{"formula": "Sb/1H-WS₂ free-standing monolayer with two adjacent top-face S monovacancies (one Sb atom)", "case": "in its adsorbed configuration, reached from the upper face", "xc": "r2SCAN+rVV10", "q_Bader(Sb) [e]": 0.09, "atomic moment of antimony by Hirshfeld analysis [Bohr magnetons]": 0.21, "total magnetic moment [Bohr magnetons]": 1, "minimum Sb–W distance [angstrom]": 2.73}
{"formula": "single Sb atom on a pristine 2D InSe sheet, one monolayer thick and freestanding", "case": "at its adsorption site", "xc": "r2SCAN+rVV10", "q_Bader(Sb) [e]": 0.07, "atomic moment of antimony by Hirshfeld analysis [Bohr magnetons]": 2.60, "total magnetic moment [Bohr magnetons]": 3, "minimum Sb–Se distance [angstrom]": 3.60}
{"formula": "an extra Sb atom in amorphous WN", "case": "relaxed from the largest voids, mean over sites", "xc": "r2SCAN", "remark": "a learned potential made the glass", "Bader effective charge of Sb at its stable site, positive for electron loss [e]": 0.16, "volume enclosed by the zero-flux surfaces around Sb at its equilibrium site [Å3]": 20.6, "Sb magmom, relaxed site [Bohr magnetons]": 0.0, "first-neighbour distance of the Sb atom at its local energy minimum [angstrom]": 2.52}
{"formula": "additional antimony atom in the amorphous TaN matrix", "case": "geometry-optimized from the largest cavities, site average", "xc": "r2SCAN", "remark": "a learned potential made the glass", "Bader effective charge of Sb at its stable site, positive for electron loss [e]": -0.72, "volume enclosed by the zero-flux surfaces around Sb at its equilibrium site [Å3]": 25.6, "Sb magmom, relaxed site [Bohr magnetons]": 0.0, "first-neighbour distance of the Sb atom at its local energy minimum [angstrom]": 2.68}
{"formula": "extra Sb atom in fluorosilicate glass (SiOF) with 7% F", "case": "q = 0, mean over supercells", "xc": "r2SCAN", "remark": "the glass is a bond-switching model", "Bader charge of Sb at the transition state of migration [e]": 0.19, "net spin moment at the migration saddle point [Bohr magnetons]": 3, "dNN(Sb) at the migration transition state [angstrom]": 2.81, "network deformation energy of the glass in the activated state of the diffusion hop [eV]": 1.11}
{"formula": "single Sb atom on unsupported 1H-phase WSe₂ monolayer with one W atom removed", "case": "adsorbed state for incidence from below", "xc": "r2SCAN+rVV10", "q_Bader(Sb) [e]": 0.85, "atomic moment of antimony by Hirshfeld analysis [Bohr magnetons]": 0.07, "total magnetic moment [Bohr magnetons]": 3, "minimum Sb–Se distance [angstrom]": 2.54}
{"formula": "an extra Sb atom in hydrogenated amorphous silicon carbonitride (SiCN:H) with 39% H", "case": "charge +2, mean over cells' lowest sites", "xc": "r2SCAN", "remark": "the glass is a bond-switching model", "q_Bader(Sb) [e]": 0.95, "total magnetic moment [Bohr magnetons]": 1}
{"formula": "extra antimony atom in CH₂-bridged organosilicate glass (SiCOH) with a CH₂ bridge fraction of 0.25", "case": "q = +2, average of the lowest-energy sites of the cells", "xc": "r2SCAN", "remark": "the glass is a bond-switching model", "q_Bader(Sb) [e]": 1.31, "total magnetic moment [Bohr magnetons]": 1}
{"formula": "GaP", "sg": "F-43m", "case": "Sb on P's site at the coherent twin boundary on (111), a rotation twin, charge 0", "xc": "r2SCAN (VASP)", "Bader charge on Sb at the site closest to the fault plane [e]": -0.4, "d_min(Sb–Ga) at the site closest to the fault plane [angstrom]": 2.557, "off-center displacement of Sb at the site closest to the fault plane [angstrom]": 0.00, "net atomic charge of Sb from Bader analysis, far from the fault [e]": -0.4, "shortest Sb–Ga bond length far from the fault [angstrom]": 2.556, "distance of the Sb atom from its ideal site in the bulk-like region far from the fault [angstrom]": 0.00}
{"formula": "one Sb atom on free-standing pristine monolayer 1H-MoSe2", "case": "where it lands", "xc": "r2SCAN+rVV10", "q_Bader(Sb) [e]": 0.08, "atomic moment of antimony by Hirshfeld analysis [Bohr magnetons]": 2.57, "total magnetic moment [Bohr magnetons]": 3, "minimum Sb–Se distance [angstrom]": 3.52}
{"formula": "Sb adatom on a free-standing 1T-HfSe₂ monolayer containing a single top-layer Se vacancy", "case": "in its adsorbed configuration, reached from the upper face", "xc": "r2SCAN+rVV10", "q_Bader(Sb) [e]": -0.76, "minimum Sb–Hf distance [angstrom]": 2.90}
{"formula": "cubic InAs", "sg": "F-43m", "case": "Sb on In's site at the intrinsic stacking fault on (111), in the q = 0 charge state", "xc": "r2SCAN (VASP)", "Bader charge on Sb at the site closest to the fault plane [e]": 0.6, "d_min(Sb–As) at the site closest to the fault plane [angstrom]": 2.782, "off-center displacement of Sb at the site closest to the fault plane [angstrom]": 0.02, "net atomic charge of Sb from Bader analysis, far from the fault [e]": 0.6, "shortest Sb–As bond length far from the fault [angstrom]": 2.774, "distance of the Sb atom from its ideal site in the bulk-like region far from the fault [angstrom]": 0.01}